Simulation summary

Within r2SCAN + Landauer transport, asymmetric Σ17 GB (1 -5 5)∥(-7 -1 1) in bcc Mo, θ = 61.9°, with C on an interstitial site (site ranked 27 of 64 from the most stable by a learned potential, 0.71 solute atoms per nm²) (remark: this method missed its lab check on pure metals' clean boundaries) is found to have a ΔRA relative to the clean boundary of -0.011 fΩ m², a specific resistance of 0.941 fΩ m², a 1 − T̄ for electrons incident from the (1 -5 5) grain (T̄ = mean transmission probability) of 51.8 %, a 1 − T̄ for electrons incident from the (-7 -1 1) grain (T̄ = mean transmission probability) of 54.4 % and a Landauer–Büttiker conductance per unit area of 0.5642 ×10¹⁵ S/m².